Computed values

An N atom (bonded to 2 H and Si, and to Cu of the surface) of intact adsorbed SiMe3(NH2) on bare Cu(111) (coverage 1.14 per nm²) was studied in r²SCAN on r²SCAN+rVV10 geometries, where its ground-state Bader charge of N equals -1.54 e, its N Bader charge (core-hole state, incl. hole charge) equals -1.47 e and its increase in the adsorbate's Bader electron population with the core hole (an overestimate of the charge transfer) equals 0.44. An N atom (bonded to H and 2 C, and to Ir of the surface) of intact adsorbed HNEtMe on 0.25 ML O(fcc)/Ir(111)-(2×2) (coverage 0.98 per nm²) was studied in r²SCAN on r²SCAN+rVV10 geometries, where its ground-state Bader charge of N equals -1.07 e, its N Bader charge (core-hole state, incl. hole charge) equals -1.16 e and its increase in the adsorbate's Bader electron population with the core hole (an overestimate of the charge transfer) equals 0.43. An N atom (in a molecule with no bond to the surface; bonded to N and C) of intact adsorbed benzotriazole on β-Si3N4(0001) surface with 6.0 NH2 and 6.0 NH groups per nm² (coverage 0.67 per nm²) was studied in r²SCAN on r²SCAN+rVV10 geometries (remark: less sure, as electrons probably drifted into a level that the hole pulls down), where its N Bader charge (core-hole state, incl. hole charge) equals -0.72 e and its increase in the adsorbate's Bader electron population with the core hole (an overestimate of the charge transfer) equals 0.11. Within r²SCAN on r²SCAN+rVV10 geometries, a surface N atom (bonded to 3 H and Al; donating 2 H bonds to Cl, donating an H bond to N; 0.1 Å above the adsorbate-free surface's top heavy atom) beside the adsorbed product of the step N-H* + TiCl4 → N-TiCl3* + HCl on AlN(10-10) surface with every topmost Al capped by one NH2 and every topmost N by one H (coverage 1.08 per nm²) (remark: the product may have lower forms) is found to have a ground-state Bader charge of N of -1.52 e and a N Bader charge (core-hole state, incl. hole charge) of -1.45 e. An N atom (bonded to 2 C) of intact adsorbed 1,2,4-triazole on pristine cobalt (0001) substrate (coverage 1.19 per nm²) was studied in r²SCAN on r²SCAN+rVV10 geometries, where its ground-state Bader charge of N equals -1.23 e. An N atom (in C6H18HfN3; bonded to 2 C and Hf; one of 2 alike) of the adsorbed product of the step O-H* + Hf(NMe2)4 → O-Hf(NMe2)3* + HNMe2 on hydroxylated (001) face of monoclinic-phase ZrO2 bearing 7.5 bridging OH groups per square nanometer (coverage 0.93 per nm²) was studied in r²SCAN on r²SCAN+rVV10 geometries (remark: the product may have lower forms), where its ground-state Bader charge of N equals -1.30 e, its N Bader charge (core-hole state, incl. hole charge) equals -1.20 e, its increase in the adsorbate's Bader electron population with the core hole (an overestimate of the charge transfer) equals 0.17 and its range (max − min) of N 1s shifts over like atoms in the initial-state approximation equals 0.05 eV. Within r²SCAN on r²SCAN+rVV10 geometries, an N atom (in C4H13MoN2O; bonded to 2 C and Mo; one of 2 alike) of the adsorbed product of the step O-Mo(NMe2)3* + H2O → O-Mo(NMe2)2(OH)* + HNMe2 (earlier: Mo(NMe2)4 binds at O-H and loses NMe2 as HNMe2) on α-cristobalite SiO2 (101) with silanol number αOH = 4.9 nm⁻² (single silanols) (coverage 0.61 per nm²) (remark: not fully relaxed in its magnetic state; the product may have lower forms) is found to have a ground-state Bader charge of N of -1.12 e, a N Bader charge (core-hole state, incl. hole charge) of -1.12 e, an increase in the adsorbate's Bader electron population with the core hole (an overestimate of the charge transfer) of 0.16 and a range (max − min) of N 1s shifts over like atoms in the initial-state approximation of 0.12 eV. An N atom (in C6H18N3Ti; bonded to 2 C and Ti; accepting an H bond from O; one of 3 alike) of the adsorbed product of the step O-H* + Ti(NMe2)4 → O-Ti(NMe2)3* + HNMe2 on hydroxylated (0001) surface of hexagonal La2O3 with 10.0 OH groups per nm² (coverage 0.83 per nm²) was studied in r²SCAN on r²SCAN+rVV10 geometries (remark: one of several forms of this termination; the surface is metastable, as it has a lower form; the product may have lower forms; a little less sure, as it converged slowly), where its N Bader charge (core-hole state, incl. hole charge) equals -1.20 e and its increase in the adsorbate's Bader electron population with the core hole (an overestimate of the charge transfer) equals 0.20.